DFT results

1. YRhSn (P-62m): PBEsol with spin–orbit coupling phonon energy below which half of the resistivity at 77 K lies 4.6 meV
2. Ca2Pt3CuSi4 (P-4m2): r2SCAN phonon energy below which half of the resistivity at 77 K lies 7.9 meV
3. CoIn3 (P42/mnm): r2SCAN phonon energy below which half of the resistivity at 77 K lies 9.7 meV
4. Hf4C3N (Pm-3m): r2SCAN phonon energy below which half of the resistivity at 77 K lies 17 meV
5. Y6In3O2 (I4/mmm): r2SCAN phonon energy below which half of the resistivity at 77 K lies 11 meV
6. LaNi2AsN (Cmcm): r2SCAN phonon energy below which half of the resistivity at 77 K lies 16 meV
7. Li2IrIn (F-43m): r2SCAN phonon energy below which half of the resistivity at 77 K lies 7.0 meV
8. Ca4PtZn3 (Pmm2): PBEsol with spin–orbit coupling phonon energy below which half of the resistivity at 77 K lies 9.5 meV
9. La3Sn7 (Cmmm): PBEsol with spin–orbit coupling phonon energy below which half of the resistivity at 77 K lies 8.8 meV
10. YGe2 (Cmmm): r2SCAN phonon energy below which half of the resistivity at 77 K lies 8.7 meV
11. TaW3 (P4/mmm): r2SCAN phonon energy below which half of the resistivity at 77 K lies 19 meV
12. SrAu3In3 (Pmmn): r2SCAN phonon energy below which half of the resistivity at 77 K lies 6.0 meV
13. Nd5Sb3 (P63/mcm): r2SCAN phonon energy below which half of the resistivity at 77 K lies 10 meV
14. La2Au3GaAl4 (P-4m2): PBEsol with spin–orbit coupling phonon energy below which half of the resistivity at 77 K lies 9.3 meV
15. NbAu2 (P6/mmm): PBEsol with spin–orbit coupling phonon energy below which half of the resistivity at 77 K lies 18 meV
16. TiTa3C4 (Pm-3m): PBEsol with spin–orbit coupling phonon energy below which half of the resistivity at 77 K lies 16 meV